Within HSE12, Sc4RhCo2Hg (space group R-3m) (-1.2% biaxial strain in the (0001) plane) is found to have a density of states N(E) averaged over approximately E_F ± 0.2 eV of 0.301 states/eV per atom, a spin polarization near the Fermi level of 18.12 % and a maximum site-projected spin moment of 1.857 μB. Within DFT-r2SCAN, FeCoSi (space group P6_3/mmc) (in the unit cell of FeCoGa) is found to have a density of states N(E) averaged over approximately E_F ± 0.2 eV of 0.696 states/eV per atom, a spin polarization near the Fermi level of -53.23 % and a maximum site-projected spin moment of 2.817 μB. WMnSe4 (space group C2/m) was studied in r2SCAN+rVV10, where its density of states N(E) averaged over approximately E_F ± 0.2 eV equals 0.504 states/eV per atom, its spin polarization near the Fermi level equals 9.15 % and its maximum site-projected spin moment equals 3.305 μB. Within WC, CdCuGe2P3As (space group P1) is found to have a density of states N(E) averaged over approximately E_F ± 0.2 eV of 0.490 states/eV per atom. Within DFT-PBEsol, Ag8Li (space group P-3m1) (in the unit cell of Ag8Cu) is found to have a density of states N(E) averaged over approximately E_F ± 0.2 eV of 0.266 states/eV per atom. Within WC, Hf3FeRh2 (space group P4/mmm) ((001) biaxial strain, ε = +2.4%) is found to have a density of states N(E) averaged over approximately E_F ± 0.2 eV of 0.722 states/eV per atom, a spin polarization near the Fermi level of 22.84 % and a maximum site-projected spin moment of 1.032 μB. ZrSe (space group P-62m) was studied in HSE12s, where its density of states N(E) averaged over approximately E_F ± 0.2 eV equals 0.243 states/eV per atom. Within v2-sregTM, TaCr8 (space group I4/mmm) (+2.25% shear strain between [100] and [001]) is found to have a density of states N(E) averaged over approximately E_F ± 0.2 eV of 0.594 states/eV per atom. Co6CAs2 (space group P-31m) (P = 10 GPa) was studied in TASK, where its density of states N(E) averaged over approximately E_F ± 0.2 eV equals 0.828 states/eV per atom, its spin polarization near the Fermi level equals -52.35 % and its maximum site-projected spin moment equals 1.249 μB. Within PBEsol+SOC, AgNiS2 (space group P6_3/mmc) ((0001) biaxial strain, ε = +2.25%) is found to have a density of states N(E) averaged over approximately E_F ± 0.2 eV of 0.685 states/eV per atom. Within r2SCAN+rVV10+SOC, HgPb2SnTe4 (space group P2/m) is found to have a density of states N(E) averaged over approximately E_F ± 0.2 eV of 0.248 states/eV per atom. Within DFT-r2SCAN, PuGaSn (space group P6/mmm) is found to have a density of states N(E) averaged over approximately E_F ± 0.2 eV of 1.152 states/eV per atom, a spin polarization near the Fermi level of 62.54 % and a maximum site-projected spin moment of 5.443 μB. Within vdW-DF-cx, Ta3Cu2Al4 (space group C2/m) is found to have a density of states N(E) averaged over approximately E_F ± 0.2 eV of 0.610 states/eV per atom. Within GAM, Zr5Se4 (space group I4/m) (uniaxial [110] strain of -2%) is found to have a density of states N(E) averaged over approximately E_F ± 0.2 eV of 0.618 states/eV per atom. Within DFT-HSE06, SrLa2Ag3Au3 (space group P-62m) is found to have a density of states N(E) averaged over approximately E_F ± 0.2 eV of 0.551 states/eV per atom. Within DFT-PBEsol, Ti2WSn (space group Cmcm) ([010], [001] shear strain component = +0.75%) is found to have a density of states N(E) averaged over approximately E_F ± 0.2 eV of 0.409 states/eV per atom, an E(ε) − E(0) of 0.178 meV/atom and a tangential stress of 0.441 GPa. Within r2SCAN+SOC, CoAg2Cu (space group P4/mmm) (in the unit cell of CoPt2Cu) is found to have a density of states N(E) averaged over approximately E_F ± 0.2 eV of 0.395 states/eV per atom, a maximum site-projected spin moment of 1.985 μB and a largest absolute orbital contribution to an atom's magnetic moment of 0.081 μB. Within DFT (LDA), AgInSn (space group P4mm) (at 4 GPa) is found to have a density of states N(E) averaged over approximately E_F ± 0.2 eV of 0.406 states/eV per atom. Within DFT-PBEsol, CrCu3Al2 (space group Cmmm) is found to have a density of states N(E) averaged over approximately E_F ± 0.2 eV of 0.524 states/eV per atom, a spin polarization near the Fermi level of -3.17 %, a maximum site-projected spin moment of 2.966 μB, an E_MCA (positive: easy axis, negative: easy plane) of -0.006 meV/atom, a magnetocrystalline anisotropy energy density (positive for an easy axis) of -0.080 MJ/m³ and an orbital magnetic moment μ_L of the most magnetic species of -0.019 μB. Within HISS, Ti2MnNi2CoAl2 (space group P-4m2) is found to have a density of states N(E) averaged over approximately E_F ± 0.2 eV of 0.320 states/eV per atom. Within DFT (LDA), Sc3Ru2Ga (space group P4/mmm) ((001) biaxial strain, ε = -1%) is found to have a density of states N(E) averaged over approximately E_F ± 0.2 eV of 0.502 states/eV per atom. Within LAK, W2B3 (space group Imm2) ((100) biaxial strain, ε = +0.5%) is found to have a density of states N(E) averaged over approximately E_F ± 0.2 eV of 0.250 states/eV per atom. Within DFT-r2SCAN, Ti2Pd3 (space group Cmcm) is found to have a density of states N(E) averaged over approximately E_F ± 0.2 eV of 0.707 states/eV per atom. Within revTPSS, ScAgAlSn (space group Pmmm) is found to have a density of states N(E) averaged over approximately E_F ± 0.2 eV of 0.331 states/eV per atom and an avg. Fermi velocity v_F of 7.438 10⁵ m/s.